Computed values

1L In₂S₂Se (α-In₂Se₃ prototype, bottom→top S-In-Se-In-S), coherent polarization switching at fixed lattice, from fourfold-coordinated metal at the bottom and sixfold at the top, s = path length over all atoms | r2SCAN+rVV10 (remark: not checked against measurements) | E(s) − E(0) at s = 2.21 Å -60.7 meV per 5-atom cell | E(s) − E(0) at s = 2.48 Å -70.8 meV per 5-atom cell
bare θ-TaN(0001), ending in Ta, ordered monolayer of the phosphonic acid C10H6F17O3P (R-PO(OH)2 → RPO3H* + ½ H2, R = 1H,1H,2H,2H-perfluorodecyl), 2.69 molecules per nm², 1 per cell | BEEF-vdW on rev-vdW-DF2 geometries (remark: not checked against measurements) | substrate work function before coating 5.25 eV
H abstraction, Mo((CH₃)₃CN)2(N(CH₃)₂)2(ads) → Mo((CH₃)₃CN)2(CH₃NCH₂)(N(CH₃)₂)(ads) + H(ads), on Mo(110) with 14.3 Si atoms/nm² preadsorbed, simulation cell of 1.75 nm² in the surface plane | rev-vdW-DF2 (remark: this method missed its lab check on clean surfaces' barriers; the surface itself rearranges; an adsorbed state may be short-lived) | activation barrier for the back reaction starting from separately adsorbed products 2.07 eV
CH₃CH₂CH₂ on the mixed aluminum/ruthenium-terminated RuAl (110) surface | RPBE//rev-vdW-DF2 (remark: the same calculation in rev-vdW-DF2 missed its lab check) | formation energy w.r.t. CH₄(g) + H₂(g) 2.45 eV
dissociation of adsorbed SiH₃N(CH₃)₂ into adsorbed SiH₂N(CH₃)₂ and H on Ni/Si-terminated NiSi(010) (b < a < c setting) | rev-vdW-DF2 (remark: not checked against measurements) | energy change of the surface reaction, each species adsorbed on its own -0.72 eV
decomposition of surface-bound SiHSi to surface-bound SiH and silicon adatom on Rh(100) | harmonic transition-state theory on r2SCAN+rVV10//rev-vdW-DF2 (remark: the same calculation in rev-vdW-DF2 missed its lab check on barriers; an adsorbate has partly split) | log10 of the forward rate coefficient in s⁻¹ at 200 °C 0.7 | log10 of the forward rate coefficient in s⁻¹ at 300 °C 2.9 | log10 of the forward rate coefficient in s⁻¹ at 400 °C 4.4
4H-silicon carbide (No. 186), Mo at an interstitial site (Moᵢ), 4H polytype, charge +2, spin 1, about Cs symmetry, nucleus: Si with 4 C at 1.86 to 1.88 Å, 3.97 Å from the atom with the most spin | r2SCAN on HSE06 geometries (remark: the ground state is unsure) | net unpaired spin inside the atomic Voronoi polyhedron 0.009 electrons
dangling bond of O3≡Si• type near the SiO₂/Si₀.₅Ge₀.₅(001) interface (Si₀.₅Ge₀.₅ strained to Si), 3.6 Å into the amorphous SiO2 from interface 2, total charge 0, reaction: Si-H → bare Si + H on a nearby anion | HISS (remark: one path at one site in one model; the same calculation in HSE06 missed its lab check) | forward barrier height 4.07 eV | ETS − EFS 1.38 eV | reaction energy, ΔE 2.69 eV